First-principles data

Zn_3/F-TiN(111) (full F layer on the next N sites), lowest form found, unreacted with the surface / DFT (PBEsol) (remark: the same calculation in r2SCAN+rVV10 missed its lab check; an idealized termination) / energy gain per atom on clustering of isolated adatoms (positive if clustering is favorable): 0.19 eV / energy to remove one atom from the cluster as an isolated adatom: 0.44 eV / E/atom above the bulk metal: 1.37 eV / per-atom atomisation energy of the adsorbed cluster into gas-phase atoms, leaving the clean slab: 0.21 eV
4 Nb atoms clustered on an α-cristobalite SiO2(101) surface having 4.9 single surface hydroxyls (one OH per Si) per nm², lowest form found, unreacted with the surface / r²SCAN+rVV10 (remark: this method missed its lab check; may include a change of the surface itself; rests on an intact structure that is metastable against reacting with the surface; a lower structure may have been missed; the program warned about an electronic state) / energy gain per atom on clustering of isolated adatoms (positive if clustering is favorable): 2.54 eV / energy to remove one atom from the cluster as an isolated adatom: 3.62 eV / E/atom above the bulk metal: 3.18 eV / per-atom atomisation energy of the adsorbed cluster into gas-phase atoms, leaving the clean slab: 3.58 eV / energy to split into supported clusters of 2 and 2 atoms: 3.66 eV
3-atom zinc nucleus on the clean TiC(100) surface, lowest form found, unreacted with the surface / r²SCAN+rVV10 (remark: this method missed its lab check) / energy gain per atom on clustering of isolated adatoms (positive if clustering is favorable): 0.74 eV / energy to remove one atom from the cluster as an isolated adatom: 1.16 eV / E/atom above the bulk metal: 0.52 eV / per-atom atomisation energy of the adsorbed cluster into gas-phase atoms, leaving the clean slab: 1.17 eV
5-atom Mg cluster on clean beta-phase Si3N4(0001), lowest form found, unreacted with the surface / rev-vdW-DF2 (remark: the same calculation in r2SCAN+rVV10 missed its lab check; an atom lies within the surface; the intact adatom is only metastable; a cluster changed between flat and heaped in this method; the surface is metastable, as it has a lower form; the flat form isn't level) / energy gain per atom on clustering of isolated adatoms (positive if clustering is favorable): -0.05 eV / energy to remove one atom from the cluster as an isolated adatom: -0.60 eV
Mg5 cluster on Ta(110), lowest form found, unreacted with the surface / RPBE (remark: the same calculation in r2SCAN+rVV10 missed its lab check) / energy gain per atom on clustering of isolated adatoms (positive if clustering is favorable): 0.00 eV / E/atom above the bulk metal: -0.38 eV / per-atom atomisation energy of the adsorbed cluster into gas-phase atoms, leaving the clean slab: 1.72 eV / energy to split into supported clusters of 3 and 2 atoms: 0.10 eV
2-atom Zn cluster on the hydroxylated m-HfO2 (-111) surface, with terminal and bridging OH coverages of 2.3 and 2.3 nm⁻², lowest form found, unreacted with the surface / r²SCAN+rVV10 (remark: this method missed its lab check) / energy gain per atom on clustering of isolated adatoms (positive if clustering is favorable): 0.05 eV / energy to remove one atom from the cluster as an isolated adatom: 0.09 eV / E/atom above the bulk metal: 1.16 eV / per-atom atomisation energy of the adsorbed cluster into gas-phase atoms, leaving the clean slab: 0.52 eV
a 2-atom In cluster on monolayer MoSe2, lowest form found, unreacted with the surface / rev-vdW-DF2 (remark: the same calculation in r2SCAN+rVV10 missed its lab check) / energy gain per atom on clustering of isolated adatoms (positive if clustering is favorable): 0.16 eV / energy to remove one atom from the cluster as an isolated adatom: 0.31 eV / per-atom atomisation energy of the adsorbed cluster into gas-phase atoms, leaving the clean slab: 1.32 eV
4-atom rhenium nucleus on the clean GaAs(110) surface, lowest form found, unreacted with the surface / DFT (PBEsol) (remark: the same calculation in r2SCAN+rVV10 missed its lab check; may include a change of the surface itself; rests on an intact structure that is metastable against reacting with the surface; the flat form isn't level) / energy gain per atom on clustering of isolated adatoms (positive if clustering is favorable): 1.65 eV / E/atom above the bulk metal: 2.49 eV / per-atom atomisation energy of the adsorbed cluster into gas-phase atoms, leaving the clean slab: 6.30 eV / energy to split into supported clusters of 2 and 2 atoms: 3.64 eV
2-atom bismuth nucleus on the clean InP(110) surface, lowest form found, unreacted with the surface / HSE06+D3(BJ)//r²SCAN+rVV10 (remark: the same calculation in r2SCAN+rVV10 missed its lab check) / energy gain per atom on clustering of isolated adatoms (positive if clustering is favorable): 0.31 eV / energy to remove one atom from the cluster as an isolated adatom: 0.62 eV / per-atom atomisation energy of the adsorbed cluster into gas-phase atoms, leaving the clean slab: 2.38 eV
Pd_2/θ-TaN(0001) with 1 ML NH occupying the next N sites, lowest form found, unreacted with the surface / r²SCAN+rVV10 (remark: this method missed its lab check; rests on an intact structure that is metastable against reacting with the surface; the program warned about an electronic state; the slab's magnetism may be an artefact; the flat form may be barely stable, or a saddle; an idealized termination; the flat form isn't level) / energy gain per atom on clustering of isolated adatoms (positive if clustering is favorable): 0.30 eV / energy to remove one atom from the cluster as an isolated adatom: 0.60 eV / per-atom atomisation energy of the adsorbed cluster into gas-phase atoms, leaving the clean slab: 1.67 eV
a 6-atom Mn cluster on bare GaN(10-10), lowest form found, unreacted with the surface / r²SCAN+rVV10 (remark: this method missed its lab check; the intact adatom is only metastable; a larger cell may hold a lower, longer shape; the flat form isn't level) / energy gain per atom on clustering of isolated adatoms (positive if clustering is favorable): 0.37 eV / energy to remove one atom from the cluster as an isolated adatom: 0.18 eV
4-atom platinum nucleus on the clean NiAl(110) surface, lowest form found, unreacted with the surface / r²SCAN+rVV10 (remark: this method missed its lab check; a larger cell may hold a lower, longer shape) / energy gain per atom on clustering of isolated adatoms (positive if clustering is favorable): 0.18 eV / energy to remove one atom from the cluster as an isolated adatom: 0.21 eV / E/atom above the bulk metal: 0.24 eV / per-atom atomisation energy of the adsorbed cluster into gas-phase atoms, leaving the clean slab: 5.87 eV / energy to split into supported clusters of 2 and 2 atoms: 0.37 eV
a 2-atom In cluster on Pt(111), lowest form found, unreacted with the surface / DFT (PBEsol) (remark: the same calculation in r2SCAN+rVV10 missed its lab check) / energy gain per atom on clustering of isolated adatoms (positive if clustering is favorable): -0.05 eV / energy to remove one atom from the cluster as an isolated adatom: -0.10 eV / per-atom atomisation energy of the adsorbed cluster into gas-phase atoms, leaving the clean slab: 4.00 eV
6-atom copper nucleus on the clean IrO2(110) surface, lowest form found, unreacted with the surface / DFT (PBEsol) (remark: the same calculation in r2SCAN+rVV10 missed its lab check; may include a change of the surface itself; the thin slab distorts) / energy gain per atom on clustering of isolated adatoms (positive if clustering is favorable): 0.50 eV / energy to remove one atom from the cluster as an isolated adatom: 0.39 eV
supported Al_3 cluster on a single layer of MoTe2, lowest form found, unreacted with the surface / rev-vdW-DF2 (remark: the same calculation in r2SCAN+rVV10 missed its lab check) / energy gain per atom on clustering of isolated adatoms (positive if clustering is favorable): 0.42 eV / energy to remove one atom from the cluster as an isolated adatom: 0.81 eV / E/atom above the bulk metal: 1.60 eV / per-atom atomisation energy of the adsorbed cluster into gas-phase atoms, leaving the clean slab: 1.75 eV
Pd5 cluster on Rh(111), lowest form found, unreacted with the surface / RPBE (remark: the same calculation in r2SCAN+rVV10 missed its lab check) / energy gain per atom on clustering of isolated adatoms (positive if clustering is favorable): 0.27 eV / per-atom atomisation energy of the adsorbed cluster into gas-phase atoms, leaving the clean slab: 2.95 eV / energy to split into supported clusters of 3 and 2 atoms: 0.59 eV